DFT results

## orthorhombic HfO2 (space group #29), Br_{i} migration, path: the lowest for long-range travel along one line, charge +1
r²SCAN results
remark: a rival form or path lies close; not checked against measurements
migration energy Em at ΔV/V0 = -1.5% (hydrostatic): 1.008 eV
migration energy Em at ΔV/V0 = +1.5% (hydrostatic): 1.082 eV
migration barrier Em (ε_biaxial = -2%, (001) plane): 0.794 eV
migration barrier Em (ε_biaxial = +2%, (001) plane): 1.277 eV
hopping barrier at ε = -1% under uniaxial stress σ ∥ [100]: 0.981 eV
hopping barrier at ε = +1% under uniaxial stress σ ∥ [100]: 1.103 eV

## beta-Ga2O3 (space group #12), diffusion of the Al_{Ga}-V_{Ga} complex, path: the lowest for long-range travel along one line, charge -3
r²SCAN results
remark: depends on the cell's size; a rival form or path lies close; not checked against measurements
migration energy Em at ΔV/V0 = -1.5% (hydrostatic): 2.366 eV
migration energy Em at ΔV/V0 = +1.5% (hydrostatic): 2.169 eV
migration barrier Em (ε_biaxial = -2%, (001) plane): 2.345 eV
migration barrier Em (ε_biaxial = +2%, (001) plane): 2.131 eV
hopping barrier at ε = -1% under uniaxial stress σ ∥ [100]: 2.172 eV
hopping barrier at ε = +1% under uniaxial stress σ ∥ [100]: 2.359 eV

## Ta (space group Im-3m), O migration by the interstitial mechanism, path: the lowest for long-range travel
PBEsol results
remark: this method missed its lab check
migration energy Em at ΔV/V0 = -1.5% (hydrostatic): 1.082 eV
migration energy Em at ΔV/V0 = +1.5% (hydrostatic): 0.972 eV
Em at -2% biaxial (110) in-plane strain, most favourable orientation: 1.114 eV
Em at +2% biaxial (110) in-plane strain, most favourable orientation: 1.021 eV
migration energy at -1% strain under uniaxial stress along [100], most favorable orientation: 1.048 eV
migration energy at +1% strain under uniaxial stress along [100], most favorable orientation: 1.084 eV

## wurtzite GaN (space group P63mc), Ni migration by the interstitial mechanism, path: the lowest for long-range travel within one plane, charge 0
r²SCAN results
remark: not checked against measurements
migration energy Em at ΔV/V0 = -1.5% (hydrostatic): 0.945 eV
migration energy Em at ΔV/V0 = +1.5% (hydrostatic): 0.928 eV
migration barrier Em (ε_biaxial = -2%, (001) plane): 0.818 eV
migration energy at -1% strain under uniaxial stress along [100], most favorable orientation: 0.932 eV
migration energy at +1% strain under uniaxial stress along [100], most favorable orientation: 0.965 eV

## cubic C (space group #227), Na_{i} migration, path: the lowest for long-range travel, charge +1
r²SCAN results
remark: this method missed its lab check
migration energy Em at ΔV/V0 = -1.5% (hydrostatic): 2.073 eV
migration energy Em at ΔV/V0 = +1.5% (hydrostatic): 1.986 eV
Em at -2% biaxial (001) in-plane strain, most favourable orientation: 2.125 eV
Em at +2% biaxial (001) in-plane strain, most favourable orientation: 1.921 eV
migration energy at -1% strain under uniaxial stress along [110], most favorable orientation: 1.894 eV
migration energy at +1% strain under uniaxial stress along [110], most favorable orientation: 1.848 eV

## anatase (TiO2), N_{i} migration, path: the lowest for long-range travel, charge +3
r²SCAN results
remark: not checked against measurements
migration energy Em at ΔV/V0 = -1.5% (hydrostatic): 1.622 eV
migration energy Em at ΔV/V0 = +1.5% (hydrostatic): 1.610 eV
migration barrier Em (ε_biaxial = -2%, (001) plane): 1.542 eV
migration barrier Em (ε_biaxial = +2%, (001) plane): 1.670 eV
migration energy at -1% strain under uniaxial stress along [100], most favorable orientation: 1.546 eV
migration energy at +1% strain under uniaxial stress along [100], most favorable orientation: 1.553 eV

## alpha-quartz SiO2 (space group P3221), N migration by the vacancy mechanism, path: the lowest for long-range travel along one line, on O's site, paired with a vacancy of O, charge -1
r²SCAN results
remark: a rival form or path lies close; not checked against measurements
migration energy Em at ΔV/V0 = -1.5% (hydrostatic): 4.604 eV
migration energy Em at ΔV/V0 = +1.5% (hydrostatic): 4.656 eV
migration barrier Em (ε_biaxial = -2%, (001) plane): 4.441 eV
migration barrier Em (ε_biaxial = +2%, (001) plane): 4.787 eV
migration energy at -1% strain under uniaxial stress along [100], most favorable orientation: 4.525 eV
migration energy at +1% strain under uniaxial stress along [100], most favorable orientation: 4.632 eV

## cubic Y2O3 (space group Ia-3), Cl migration by the vacancy mechanism, path: the lowest for long-range travel, on O's site, paired with a vacancy of O, charge +3
r²SCAN results
remark: a rival form or path lies close; not checked against measurements
migration energy Em at ΔV/V0 = -1.5% (hydrostatic): 1.884 eV
migration energy Em at ΔV/V0 = +1.5% (hydrostatic): 1.734 eV
Em at -2% biaxial (001) in-plane strain, most favourable orientation: 1.906 eV
Em at +2% biaxial (001) in-plane strain, most favourable orientation: 1.626 eV
migration energy at -1% strain under uniaxial stress along [110], most favorable orientation: 1.879 eV
migration energy at +1% strain under uniaxial stress along [110], most favorable orientation: 1.733 eV

## bixbyite In2O3 (space group #206), diffusion of the Ga_{In}-V_{In} complex, path: the lowest for long-range travel, charge -3
r²SCAN results
remark: a rival form or path lies close; not checked against measurements
migration energy Em at ΔV/V0 = -1.5% (hydrostatic): 1.896 eV
migration energy Em at ΔV/V0 = +1.5% (hydrostatic): 1.902 eV
Em at -2% biaxial (001) in-plane strain, most favourable orientation: 1.694 eV
Em at +2% biaxial (001) in-plane strain, most favourable orientation: 1.690 eV
migration energy at -1% strain under uniaxial stress along [110], most favorable orientation: 1.841 eV
migration energy at +1% strain under uniaxial stress along [110], most favorable orientation: 1.835 eV

## 4H-SiC, As_{i} migration, path: the lowest for long-range travel within one plane, charge +3
r²SCAN results
remark: a rival form or path lies close; not checked against measurements
migration energy Em at ΔV/V0 = -1.5% (hydrostatic): 1.929 eV
migration energy Em at ΔV/V0 = +1.5% (hydrostatic): 2.375 eV
migration barrier Em (ε_biaxial = -2%, (001) plane): 1.654 eV
migration barrier Em (ε_biaxial = +2%, (001) plane): 2.712 eV
migration energy at -1% strain under uniaxial stress along [100], most favorable orientation: 2.036 eV
migration energy at +1% strain under uniaxial stress along [100], most favorable orientation: 2.264 eV

## zinc blende Si0.5Ge0.5, H_{i} migration, an ordered alloy, path: the lowest for long-range travel, charge -1
r²SCAN results
remark: not checked against measurements
migration energy Em at ΔV/V0 = -1.5% (hydrostatic): 0.859 eV
migration energy Em at ΔV/V0 = +1.5% (hydrostatic): 0.863 eV
Em at -2% biaxial (001) in-plane strain, most favourable orientation: 0.829 eV
migration energy at -1% strain under uniaxial stress along [110], most favorable orientation: 0.840 eV

## alpha-Ti (space group P63/mmc), Zr migration by the vacancy mechanism, path: the lowest for long-range travel, on Ti's site, paired with a vacancy of Ti
PBEsol results
remark: a rival form or path lies close; this method missed its lab check
migration energy Em at ΔV/V0 = -1.5% (hydrostatic): 0.611 eV
migration energy Em at ΔV/V0 = +1.5% (hydrostatic): 0.632 eV
migration barrier Em (ε_biaxial = -2%, (001) plane): 0.547 eV
migration barrier Em (ε_biaxial = +2%, (001) plane): 0.672 eV
migration energy at +1% strain under uniaxial stress along [100], most favorable orientation: 0.618 eV

## Mo (space group Im-3m), Zr migration by the vacancy mechanism, path: the lowest for long-range travel, on Mo's site, paired with a vacancy of Mo
PBEsol results
remark: this method missed its lab check
migration energy Em at ΔV/V0 = -1.5% (hydrostatic): 1.383 eV
migration energy Em at ΔV/V0 = +1.5% (hydrostatic): 1.387 eV
Em at -2% biaxial (110) in-plane strain, most favourable orientation: 1.301 eV
Em at +2% biaxial (110) in-plane strain, most favourable orientation: 1.343 eV
migration energy at -1% strain under uniaxial stress along [100], most favorable orientation: 1.369 eV
migration energy at +1% strain under uniaxial stress along [100], most favorable orientation: 1.375 eV

## tetragonal HfSiO4 (space group #141), Ga_{i} migration, path: the lowest for long-range travel along one line, charge +1
r²SCAN results
remark: not checked against measurements
migration energy Em at ΔV/V0 = -1.5% (hydrostatic): 0.164 eV
migration energy Em at ΔV/V0 = +1.5% (hydrostatic): 0.099 eV
migration barrier Em (ε_biaxial = -2%, (001) plane): 0.236 eV
migration barrier Em (ε_biaxial = +2%, (001) plane): 0.043 eV

## wurtzite ZnO, H_{i} migration, path: the lowest for long-range travel, charge +1
r²SCAN results
remark: a rival form or path lies close; not checked against measurements
migration energy Em at ΔV/V0 = -1.5% (hydrostatic): 0.643 eV
migration energy Em at ΔV/V0 = +1.5% (hydrostatic): 0.785 eV
migration barrier Em (ε_biaxial = -2%, (001) plane): 0.739 eV
migration barrier Em (ε_biaxial = +2%, (001) plane): 0.700 eV
migration energy at -1% strain under uniaxial stress along [100], most favorable orientation: 0.719 eV
migration energy at +1% strain under uniaxial stress along [100], most favorable orientation: 0.713 eV

## m-ZrO2, diffusion of the N_{O}-V_{O} complex, path: the lowest for long-range travel within one plane, charge +1
r²SCAN results
remark: a rival form or path lies close; not checked against measurements
migration energy Em at ΔV/V0 = -1.5% (hydrostatic): 2.047 eV
migration energy Em at ΔV/V0 = +1.5% (hydrostatic): 2.147 eV
migration barrier Em (ε_biaxial = -2%, (001) plane): 2.174 eV
migration barrier Em (ε_biaxial = +2%, (001) plane): 1.996 eV
hopping barrier at ε = -1% under uniaxial stress σ ∥ [100]: 2.099 eV
hopping barrier at ε = +1% under uniaxial stress σ ∥ [100]: 2.110 eV

## zinc blende GaP (space group #216), Mg_{i} migration, path: the lowest for long-range travel, charge +2
r²SCAN results
remark: not checked against measurements
migration energy Em at ΔV/V0 = -1.5% (hydrostatic): 1.063 eV
migration energy Em at ΔV/V0 = +1.5% (hydrostatic): 1.012 eV
Em at -2% biaxial (001) in-plane strain, most favourable orientation: 1.070 eV
Em at +2% biaxial (001) in-plane strain, most favourable orientation: 0.992 eV
migration energy at -1% strain under uniaxial stress along [110], most favorable orientation: 1.024 eV
migration energy at +1% strain under uniaxial stress along [110], most favorable orientation: 1.007 eV

## diamond-cubic Ge (space group Fd-3m), Zn migration by the interstitial mechanism, path: the lowest for long-range travel, charge +2
r²SCAN results
remark: this method missed its lab check
migration energy Em at ΔV/V0 = -1.5% (hydrostatic): 0.194 eV
migration energy Em at ΔV/V0 = +1.5% (hydrostatic): 0.141 eV
Em at -2% biaxial (001) in-plane strain, most favourable orientation: 0.219 eV
Em at +2% biaxial (001) in-plane strain, most favourable orientation: 0.129 eV
migration energy at -1% strain under uniaxial stress along [110], most favorable orientation: 0.175 eV
migration energy at +1% strain under uniaxial stress along [110], most favorable orientation: 0.153 eV

## θ-Al2O3 (space group C2/m), F migration by the vacancy mechanism, path: the lowest for long-range travel along one line, on O's site, paired with a vacancy of O, charge +3
r²SCAN results
remark: the pair may not be bound; a rival form or path lies close; not checked against measurements
migration energy Em at ΔV/V0 = -1.5% (hydrostatic): 1.856 eV
migration energy Em at ΔV/V0 = +1.5% (hydrostatic): 1.796 eV
migration barrier Em (ε_biaxial = -2%, (001) plane): 1.889 eV
migration barrier Em (ε_biaxial = +2%, (001) plane): 1.804 eV
hopping barrier at ε = -1% under uniaxial stress σ ∥ [100]: 1.720 eV
hopping barrier at ε = +1% under uniaxial stress σ ∥ [100]: 1.933 eV

## rutile GeO2 (space group P42/mnm), F migration by the vacancy mechanism, path: the lowest for long-range travel along one line, on O's site, paired with a vacancy of O, charge +3
r²SCAN results
remark: the pair may not be bound; a rival form or path lies close; not checked against measurements
migration energy Em at ΔV/V0 = -1.5% (hydrostatic): 1.772 eV
migration energy Em at ΔV/V0 = +1.5% (hydrostatic): 1.685 eV
migration barrier Em (ε_biaxial = -2%, (001) plane): 1.652 eV
migration barrier Em (ε_biaxial = +2%, (001) plane): 1.808 eV
migration energy at -1% strain under uniaxial stress along [100], most favorable orientation: 1.700 eV
migration energy at +1% strain under uniaxial stress along [100], most favorable orientation: 1.723 eV

## MnP-type NiSi, diffusion of the W_{Ni}-V_{Ni} complex, path: the lowest for long-range travel along one line
PBEsol results
remark: a rival form or path lies close; not checked against measurements
migration energy Em at ΔV/V0 = -1.5% (hydrostatic): 1.802 eV
migration energy Em at ΔV/V0 = +1.5% (hydrostatic): 1.939 eV
migration barrier Em (ε_biaxial = -2%, (001) plane): 2.261 eV
migration barrier Em (ε_biaxial = +2%, (001) plane): 1.522 eV
hopping barrier at ε = -1% under uniaxial stress σ ∥ [100]: 1.814 eV
hopping barrier at ε = +1% under uniaxial stress σ ∥ [100]: 1.929 eV

## C54-TiSi2, diffusion of the Nb_{Ti}-V_{Ti} complex, path: the lowest for long-range travel
PBEsol results
remark: a rival form or path lies close; not checked against measurements
migration energy Em at ΔV/V0 = -1.5% (hydrostatic): 4.910 eV
migration energy Em at ΔV/V0 = +1.5% (hydrostatic): 4.663 eV
migration barrier Em (ε_biaxial = -2%, (001) plane): 4.960 eV
migration barrier Em (ε_biaxial = +2%, (001) plane): 4.498 eV
hopping barrier at ε = -1% under uniaxial stress σ ∥ [100]: 4.805 eV
hopping barrier at ε = +1% under uniaxial stress σ ∥ [100]: 4.753 eV

## diamond cubic Si (space group #227), Au_{i} migration, path: the lowest for long-range travel, charge +1
r²SCAN results
remark: this method missed its lab check
migration energy Em at ΔV/V0 = -1.5% (hydrostatic): 0.142 eV
migration energy Em at ΔV/V0 = +1.5% (hydrostatic): 0.212 eV
Em at -2% biaxial (001) in-plane strain, most favourable orientation: 0.106 eV
Em at +2% biaxial (001) in-plane strain, most favourable orientation: 0.222 eV
migration energy at -1% strain under uniaxial stress along [110], most favorable orientation: 0.168 eV
migration energy at +1% strain under uniaxial stress along [110], most favorable orientation: 0.195 eV

## wurtzite AlN (space group #186), Si_{i} migration, path: the lowest for long-range travel within one plane, charge +4
r²SCAN results
remark: depends on the cell's size; a rival form or path lies close; not checked against measurements
migration energy Em at ΔV/V0 = -1.5% (hydrostatic): 3.039 eV
migration energy Em at ΔV/V0 = +1.5% (hydrostatic): 2.715 eV
migration barrier Em (ε_biaxial = -2%, (001) plane): 2.983 eV
migration barrier Em (ε_biaxial = +2%, (001) plane): 2.742 eV
migration energy at -1% strain under uniaxial stress along [100], most favorable orientation: 2.907 eV
migration energy at +1% strain under uniaxial stress along [100], most favorable orientation: 2.863 eV